First-principles data

Task: estimate the PBEsol ΔSCF on r²SCAN+rVV10 geometries result for a surface Ta atom (bonded to 5 N, and to F of the adsorbate; 0.5 Å below the adsorbate-free surface's top heavy atom; one of 2 alike) beside reacted XeF2 (split into Xe (on Ta) and 2 × F (on Ta)) on distorted, bare (100) slab of cubic TaN (at a coverage of 0.65/nm²) (remark: its lab check passed, but had no case like this; the thin slab distorts; the surface is metastable, as it has a lower form; the slab is probably too thin, so it may be 0.4 eV off; other products may be lower).
Answer: Ta 4f7/2 binding energy shift relative to the substrate peak 0.20 eV